DFT results

[r2SCAN + harmonic transition-state theory] N DB (backed by 2 Si) near the Si(001)/nitrided SiO₂ interface, 1.9 Å into the amorphous SiO2 from interface 2, total charge 0, reaction: N-H + H′2 → N-H′ + HH′ (remark: one path at one site in one model; only H's modes are counted; no tunnelling; the same calculation in HSE06 missed its lab check): KIE (k_H/k_D) of the forward reaction at 125 °C = 2.7, KIE (k_H/k_D) of the forward reaction at 400 °C = 2.4, k_r,H/k_r,D at 125 °C = 2.7, k_r,H/k_r,D at 400 °C = 2.4
[r2SCAN + harmonic transition-state theory] •N=Si2 center near the interface of Si₂N₂O on Si(001), 0.9 Å into the amorphous Si2N2O from interface 1, total charge 0, reaction: N• + H2 → N-H + H (remark: one path at one site in one model; the released atom ends up bonded, not free; an end point may not be fully relaxed; more than one step, with one saddle converged; the path dips below its start; only H's modes are counted; no tunnelling; not checked against measurements): KIE (k_H/k_D) of the forward reaction at 125 °C = 3.0, KIE (k_H/k_D) of the forward reaction at 400 °C = 2.3